Calculations on Nd2Zn2Ga3 (Cmcm) with GGA-PBEsol yield a logarithmic mean energy of the phonons that couple of 12.6 meV, a London penetration depth without defects of 80 nm, a coherence length without defects of 1244 nm and a product of λ and the phonons' mean square energy of 89 meV². Calculations on Ruddlesden-Popper ZrBa2S4 with r2SCAN+rVV10 yield a formation energy of -2.25 eV per atom. With r2SCAN meta-GGA, we obtain for orthorhombic AlDyO3 (Pnma, orthorhombic) (remark: 4f levels left out) a computed band gap of 6.41 eV. With derived from AMSET without the carriers' screening of phonons (r2SCAN's bands fitted to HSE06's, with spin-orbit coupling), and from the phonons' Boltzmann equation (r2SCAN), we obtain for rhombohedral Sn2Ni2VSc (R3m, rhombohedral) a peak figure of merit with holes at 600 K for the lattice scaled from 300 K of 0.555.